Simulation summary

orthorhombic nickel monosilicide (NiSi) (#62), point defect Cr_Si by PBEsol -> local magnetic moment of the Cr defect atom, positive when parallel to the cell's total moment 2.94 μB
CoSi2 (Fm-3m), Cr on Co's site by PBEsol (remark: it's magnetic in only some functionals) -> local magnetic moment of the Cr defect atom, positive when parallel to the cell's total moment 1.14 μB
tetragonal copper dialuminide (CuAl2) (#140), point defect Cr_Al by RPBE -> local magnetic moment of the Cr defect atom, positive when parallel to the cell's total moment 3.29 μB